Simulation summary

| Compound | Case | Method | Remark | Result |
|---|---|---|---|---|
| clean (001)-oriented monoclinic HfO2 surface | Si atom (in C6H16NSi; bonded to 2 H and N, and to O of the surface) of reacted SiH3(NiPr2) (split into C6H16NSi (on Hf and O) and H (on Hf)), coverage 0.95 per nm² | r2SCAN+rVV10 | the surface is metastable, as it has a lower form; other products may be lower | shortest bond length Si-H 1.48 Å; longest bond length Si-H 1.52 Å; bond length Si-N 1.68 Å; bond length Si-O (to the surface) 1.65 Å; height above the adsorbate-free surface's top heavy atom 1.2 Å |
| α-cristobalite SiO2(101) with 4.9 single silanols per nm² | band of the O-H stretch of hydrogen-bonded OH bonded to Si (the higher in wavenumber of 2 such; one mode per cell) at the reacting site after the step Si-O-H* + HfCl4 → Si-O-HfCl3* + HCl (earlier: SiCl4 binds at O-H and loses Cl as HCl, then H2O replaces the grafted group's Cl with OH, releasing HCl (three times)), 1.6 nm² cell | PBEsol | not checked against measurements; the product may have lower forms; rough, from few k-points | infrared intensity (per cell, summed over both in-plane directions) 1100 km/mol |